First-principles data

At the r2SCAN level, tetragonal MgIn2Sn (P4mm) shows a density of states at the Fermi level with spin-orbit coupling of 0.43 per eV per atom. According to r2SCAN, monoclinic Sn(SO4)2 (P2_1/c) has a hole effective mass mh* at 9° from the (100) normal of 14 m_e and an effective hole mass parallel to b of 24 m_e. According to r2SCAN, orthorhombic K2EuNb5O15 (Pbam) has a calculated band gap of 0.46 eV. According to r2SCAN, V4CoRh4 (I4/mmm) has a μ_0M_s of 0.12 T and a spin polarization at the Fermi level of 39 %. According to r2SCAN, cubic Mg3SnN (Pm-3m) has a n(Sn 5s) per atom summed over filled states of 1.8, a mean energy of the filled tin 5s states measured from the Fermi level of -7.49 eV, a n(Sn 5p) per atom summed over filled states of 4.1, a mean energy of the filled tin 5p states measured from the Fermi level of -2.22 eV, a n(N 2p) per atom summed over filled states of 5.0 and a mean energy of the filled nitrogen 2p states measured from the Fermi level of -3.17 eV. According to r2SCAN, orthorhombic Al2(B3O7)(OH) (Pnma) has a mean net atomic charge of Al from Bader analysis of 2.60 e, a mean net atomic charge of H from Bader analysis of 0.65 e, a mean net atomic charge of B from Bader analysis of 2.43 e and a mean net atomic charge of O from Bader analysis of -1.64 e. Experimentally, ZnSe (F-43m) has a refractive index of 2.62 (average index) and an electronic permittivity of 5.7. At the r2SCAN shifted to the HSE06 gap level, tetragonal ZnSe (P4_2/mnm) shows a long-wavelength refractive index of 2.40, an optical permittivity ε_opt of 5.78, a refractive index at a wavelength of 589 nm of 2.56, a birefringence in the long-wavelength limit of 0.008, an optical birefringence at 589 nm of 0.003 and a direct optical absorption onset E_onset at 1 μm⁻¹ of 2.59 eV. According to r2SCAN+rVV10, Rb3Ce2AcSe6 (C2/m) has a distance between the nearest cerium and selenium atoms of 3.01 Å, a distance between the nearest actinium and selenium atoms of 3.11 Å and a distance between the nearest rubidium and selenium atoms of 3.41 Å. According to r2SCAN, monoclinic LaRh4O8 (C2/m) has a ħω_p of 0.34 eV, a root-mean-square Fermi velocity of 0.74 ×10⁵ m/s, an electrical resistivity times electron MFP of 377 ×10⁻¹⁶ Ω m², a lowest free-carrier plasma energy of 0.16 eV, an ωp,max of 0.45 eV and a resistivity × MFP along the best axis of 252 ×10⁻¹⁶ Ω m². According to r2SCAN, cubic BaPd3S4 (Pm-3n) has a calculated band gap of 0.00 eV. At the r2SCAN with spin–orbit coupling level, Ca7SiN6 (Pbcn) shows a magnitude of the valence-band spin splitting of 0.00 meV, a VB spin-splitting coefficient α of 0.00 eV Å, a spin-orbit-induced spin splitting in the conduction band of 0.00 meV and a CB spin-splitting coefficient α of 0.00 eV Å. According to r2SCAN, tetragonal Y2Cu2Au (P4/mbm) has a density of electronic states at εF of 0.78 per eV per atom. According to r2SCAN, monoclinic Ba2CaAmO6 (P2_1/c) has a mean net atomic charge of Ba from Bader analysis of 1.59 e, a mean net atomic charge of Ca from Bader analysis of 1.58 e, a mean net atomic charge of Am from Bader analysis of 2.48 e and a mean net atomic charge of O from Bader analysis of -1.21 e. At the r2SCAN level, Y3Pd4Sn (Pm) shows a density of states at the Fermi level with spin-orbit coupling of 0.52 per eV per atom. According to r2SCAN, tetragonal Zr2CoNiIr2Al2 (P-4m2) has a distance between the nearest cobalt and aluminum atoms of 2.69 Å, a distance between the nearest iridium and aluminum atoms of 2.69 Å, a distance between the nearest zirconium and iridium atoms of 2.69 Å and a distance between the nearest zirconium and nickel atoms of 2.69 Å. According to r2SCAN, Zr2Pd2GaBi (I-42d) has a Pugh ratio (K/G) of 2.29, a longitudinal sound velocity of 4.67 km s⁻¹, a S-wave velocity VS of 2.45 km s⁻¹, an average sound velocity of 2.74 km s⁻¹, a Debye characteristic temperature of 296 K and a κL,min of 0.70 W m⁻¹ K⁻¹. At the r2SCAN level, Ti3NbIr2 (Cmmm) shows an ε′(633 nm) of -6.3 and an imaginary dielectric function ε2(633 nm) of 41. At the r2SCAN level, rhombohedral Y2ScNi9 (R-3m) shows a ρ × λ (worst axis) of 20.0 ×10⁻¹⁶ Ω m² and a transport spin polarization Pt of 4 %. At the r2SCAN+rVV10 level, Ta2ReSeS5 (Cm) shows a volume per atom of 19.1 Å³ per atom. At the r2SCAN+rVV10 level, hexagonal BaAl (P6_3/mmc) shows a CIELAB lightness of 73, an a* value of -2, a CIELAB yellow-blue coordinate b* of 5 and a chroma (C*ab) of 6. At the r2SCAN level, trigonal NiCu3Al6 (P3m1) (remark: metallic, and in good metals electrons carry most of the heat) shows a Pugh ratio (K/G) of 1.64, a longitudinal sound velocity of 6.89 km s⁻¹, a S-wave velocity VS of 4.00 km s⁻¹, an average sound velocity of 4.44 km s⁻¹, a Debye characteristic temperature of 545 K and a κL,min of 1.4 W m⁻¹ K⁻¹. At the r2SCAN level, tetragonal Sr2Pd3InAs4 (P-4m2) shows an interband part of Im ε(ω) at a photon energy of 0.5 eV of 58, an interband part of Im ε(ω) at a photon energy of 0.75 eV of 29, an interband part of Im ε(ω) at a photon energy of 1 eV of 23, an interband part of Im ε(ω) at a photon energy of 1.25 eV of 18, an interband part of Im ε(ω) at a photon energy of 1.5 eV of 13 and an interband part of Im ε(ω) at a photon energy of 2 eV of 10. At the r2SCAN+rVV10 level, monoclinic CsTlCl4 (P2_1/c) shows a mean net atomic charge of Cs from Bader analysis of 0.89 e, a mean net atomic charge of Tl from Bader analysis of 1.32 e and a mean net atomic charge of Cl from Bader analysis of -0.55 e. According to r2SCAN, tetragonal Sr2Pd4Sb3As (P-4m2) has a D_calc of 7.63 g/cm3.